DFT results

r2SCAN predicts that PtAlSi (space group F-43m, #216) has a contrast of the reflectance between polarisations at 800 nm of 0 points.

r2SCAN gives rutile platinum dioxide a magnetic moment of 0.00 μB per atom.

r2SCAN predicts that Mg12Ti3CO13N (space group P3m1, #156) has a bulk modulus of 179 GPa.

Meep, on r²SCAN gives Y2AsBr2 (space group P6_3/mmc, #194) a wire-grid extinction ratio at 193 nm of 33.4 dB and a wire-grid transmittance at 193 nm of 27 %.

r2SCAN gives the (0001) surface plane of NaIO3 (sodium iodate) (space group R3c, #161) a surface energy of 0.29 J/m².

TASK gives PtSiS (space group P2_13, #198) a computed excess of the least direct gap over the band gap in TASK of 0.27 eV.

r2SCAN gives GaAlI4 (space group Pna21) a density of 3.82 g/cm³, an energy above competing phases of -3 meV/atom and a cohesive energy of 2.56 eV/atom.

r²SCAN+rVV10 predicts that the (01-12) surface plane of Tl3AsSe3 (thallium arsenic selenide) (space group R3m, #160) has a surface energy of 0.30 J/m².

r2SCAN predicts that ScAsS (space group P3m1) has a shear modulus of 26 GPa and a Young's modulus of 64 GPa.

r²SCAN with independent particles and HSE06's gap gives Hg2Mo2O7 (space group P-1, #2) a Abbe number of 12.3, a spread of the onset of absorption between polarisations of 0.31 eV, an electronic permittivity by independent particles of 5.72, a limiting solar efficiency of a film 500 nm thick of 2.4 % and an absorption coefficient at 589 nm of 0.00 per μm.

In the lab, GaN (P63mc) shows a band gap of 3.44 eV (hexagonal, 298 K) and a band gap of 3.45 eV (wurtzite, 298 K). HSE06 predicts that wurtzite gallium nitride (space group P6_3mc, #186) has a computed least direct gap of 3.16 eV and a computed band gap with spin-orbit coupling of 3.16 eV.

r2SCAN gives the (001) surface plane of La3BiO7 (space group Cmcm, #63) a surface energy of 1.03 J/m².

PBEsol gives the (001) surface of ZrTi3N3 (space group Cm) a surface energy of 2.29 J/m².

Boltzmann equation in PET-OMat, on a structure that the potential relaxed and DFT didn't predicts that Mg3NiO4 (space group Pm-3m, #221) (temperature: 300, grain: 20) has a mean lattice thermal conductivity at 300 K by the Boltzmann equation in a learned potential of 27.03 W/(m K), a lattice thermal conductivity in its best direction at 300 K by the Boltzmann equation in a learned potential of 27.03 W/(m K), a lattice thermal conductivity in its worst direction at 300 K by the Boltzmann equation in a learned potential of 27.03 W/(m K), a ratio of the best direction's lattice thermal conductivity to the worst's at 300 K by the Boltzmann equation in a learned potential of 1.00, a mean lattice thermal conductivity with one isotope of each element at 300 K by the Boltzmann equation in a learned potential of 28.22 W/(m K) and a mean width of the phonons, as a share of their frequency, at 300 K by the Boltzmann equation in a learned potential of 1.22 %.

r2SCAN predicts that MnFe (space group P4/mmm, #123) has a volume of 12.7 Å³ per atom.

r2SCAN gives Ti2Nb3W5Si8N22 (space group P3m1) a computed band gap of 0.00 eV.

r²SCAN+U gives ScCm7Mo6O30 (space group R-3) a computed band gap of 2.18 eV.

HSE06+D3 predicts that LiAgInAlSe4 (space group I-4, #82) has a formation energy of -0.86 eV per atom.

r2SCAN predicts that Cu3GaS4 (space group Pmn2_1, #31) has a volume of 17.9 Å³ per atom.

r2SCAN predicts that Si20C3 (space group Pm-3n, #223) has a formation energy of 0.24 eV per atom.

r²SCAN+rVV10 predicts that the (10-13) surface plane of W2Si3As3TeS3 (space group P-6, #174) (remark: may be polar) has a surface energy of 0.89 J/m².

Measurements on SiTe (amorphous) find an optical gap of 1.24 eV (mobility edge to mobility edge transition, pump-probe reflectivity). G0W0 with spin-orbit coupling gives SiTe (silicon monotelluride) (space group Cmc2_1, #36) a computed band gap of 1.13 eV.

AMSET without the carriers' screening of phonons (r²SCAN's bands fitted to HSE06's, with spin-orbit coupling) predicts that CsIn5Te8 (space group P2, #3) (temperature: 600, bands: hse06, carriers: holes, doping: 19) has a Seebeck coefficient with 10¹⁹ holes per cm³ at 600 K by AMSET of 512 μV/K, a peak power factor with holes at 600 K by AMSET of 8.6 μW/(cm K²), a peak power factor with holes at 600 K by AMSET along the best axis of 13.3 μW/(cm K²), a ratio of the best axis's peak power factor with holes at 600 K by AMSET to the worst axis's at that doping of 138.3 and a peak figure of merit with holes at 600 K for an assumed lattice of 0.40.

r²SCAN+rVV10 gives Ca3PbS4 (space group I4/mmm, #139) a density-of-states mass of the electrons of 0.73 mₑ, a density-of-states mass of the holes of 0.89 mₑ, an electrons' least distance to the next band, among the states near their edge of 0.22 eV, an electron mass in the lightest direction of 0.28 mₑ, an electron mass in the heaviest direction of 1.54 mₑ and a distance from the electrons' edge to the other spin's of 0.00 eV.

r2SCAN predicts that ScMgPt (space group Cmcm, #63) has a volume of 18.6 Å³ per atom.

optB86b-vdW gives Ge3SiS8 (space group Cc, #9) a formation energy of -0.41 eV per atom.

r²SCAN with the coupling to phonons predicts that TaPdPt2 (space group Pmmn, #59) has a Sommerfeld coefficient γ in r2SCAN of 5.10 mJ/(mol K²).

phonons alone in r²SCAN, at 300 K predicts that Hf3NiGe3 (space group C2/m) has a mean free path of electrons at 300 K in r2SCAN of 4.4 nm.

HSE06 gives K4Zn2Sn12Ge9 (space group P42/mmc) a computed band gap of 0.62 eV.

Meep, on r²SCAN+rVV10 predicts that NiRhIn2 (space group P4/mmm, #123) has a contrast of the mask's dense lines of 93.3 % and a mask's difference in best focus between two pitches of 6.5 nm.

r²SCAN+rVV10 gives Ge4S5 (space group P-3m1) a bulk modulus of 33 GPa.

Boltzmann equation in PET-OMat, on a structure that the potential relaxed and DFT didn't gives NiPtO3 (space group R-3) (temperature: 300) (remark: without scattering by spins) a lattice thermal conductivity along b at 300 K by the Boltzmann equation in a learned potential of 23.74 W/(m K) and a lattice thermal conductivity along c at 300 K by the Boltzmann equation in a learned potential of 14.16 W/(m K).